Calculations on the nearest metal to an H on metal at interstitial H (charge -1) in amorphous In-Zn oxide (In:Zn = 1:2) with r2SCAN ΔSCF (remark: not checked against measurements; a learned potential made the glass; some sites may ionize in a larger cell; some sites aren't minima in HSE06; some sites include a lasting rearrangement of the glass; most sites probably have a lower form) yield a 1σ scatter in ΔEB(Zn 2p) over 24 sites where the atom is Zn of 0.22 eV.
Calculations on the metal atom (of those within 4 Å) whose 1s level changes most at interstitial H (charge +1) in amorphous phase of InGaZnO₄ (3 K/ps quench) with r2SCAN ΔSCF (remark: not checked against measurements; a learned potential made the glass; most sites include a lasting rearrangement of the glass) yield a 1σ scatter in ΔEB(Zn 2p) over 7 sites where the atom is Zn of 0.34 eV.